Simulation summary

Ti substituting for Al at the Σ3 (111)[1-10] symmetric tilt grain boundary in RhAl with the CsCl structure, segregation site: most open Al, boundary area per solute atom = 0.61 nm² by DFT (r2SCAN) (remark: not checked against measurements) → segregation energy from a substitutional site in bulk RhAl (negative if bound) 0.26 eV
Cl substituting for Al at the coincidence interface of RhAl(110) with O-terminated α-quartz SiO2(0001), one solute atom per 1.25 nm², matched at 10:6 surface cells, rotated by 0°, SiO2 strained by 0.9% and -1.1% by DFT (r2SCAN) (remark: not checked against measurements; an idealized interface, with no sites tried inside the SiO2; the partner has distorted; a lower structure may exist; a lower, rearranged form isn't counted; the solute relaxes over 1 Å off that site) → segregation energy from a substitutional site in bulk RhAl (negative if bound) (most stable site) -2.91 eV